First-principles data

| crystal | symmetry | case | method | remark | result | measured |
|---|---|---|---|---|---|---|
| Sc2InAlN4 | Pm | +1% uniaxial strain along [010] | r²SCAN | - | longest N bond length in the first coordination shell 2.209 Å; average lateral strain -0.425 % | - |
| LaC8 | P6/mmm | - | PBEsol | without LO-TO splitting | ω_max(Γ) 1517 cm⁻¹ | - |
| moganite (silicon(IV) oxide) | C2/c | +1.5% biaxial strain in the (100) plane | non-SCC DFTB (tight binding) | - | E_strained − E_unstrained 0.605 meV/atom; mean biaxial stress (tension positive) 0.517 GPa | - |
| delafossite AgInO2 | R-3m | -2% uniaxial strain along [11-20] | HSE06 | - | computed bandgap 1.61 eV | unstrained AgInO2 (α, delafossite, R-3m): band gap = 1.92 eV |
| hexagonal CdZrAg | P63/mmc | - | PET-MAD-S 1.6 (machine-learned potential) | - | G_Hill 39.32 GPa; Hill-averaged Young's modulus 103.3 GPa; C11 169.0 GPa; C12 70.20 GPa; C13 53.37 GPa; C33 144.1 GPa | - |
| cubic Cs2NaIrCl6 | Fm-3m | +1.6% uniaxial strain along [110], other dimensions held | rev-vdW-DF2 | - | computed bandgap 1.37 eV | - |
| Pb2CdSnS4 | Pmm2 | - | HSE06 | doubtful: it includes the strain energy of another functional's geometry | E_form -0.51 eV atom⁻¹ | - |
| monoclinic GaAl2As2Bi | Cm | - | PBEsol | without LO-TO splitting | ω_max(Γ) 349 cm⁻¹ | - |
| FeCd2Ag | P4/mmm | - | HSE12s | - | mean density of states in a window of roughly ±0.2 eV centred on EF 0.303 states/eV per atom; spin polarisation in the vicinity of the Fermi level -24.74 %; largest local magnetic moment (spin contribution) 3.647 μB | - |
| trigonal TiPt2Se6 | P-3m1 | at 2 GPa | LDA (VWN) | - | mean density of states in a window of roughly ±0.2 eV centred on EF 0.274 states/eV per atom | - |
| orthorhombic CsNaAuBi | Ama2 | - | CAM-B3LYP | - | computed bandgap 2.98 eV | - |
| orthorhombic HfSi2GeO8 | Cmm2 | - | evGW0@r²SCAN | - | computed smallest direct gap 5.517 eV | - |
| AgHg2GaSe4 | I-42m | - | HSE06 | - | computed bandgap 0.56 eV | - |
| orthorhombic Ba2Cd2Au4ZnCu | C222 | - | PET-MAD-S 1.6 (machine-learned potential) | - | B0 60 GPa | - |
| orthorhombic LaSi3 | Pmmn | - | SOGGA | - | E_form -0.45 eV atom⁻¹ | - |
| MgHgS2 | R-3m | - | PBEsol | - | computed bandgap 1.57 eV | - |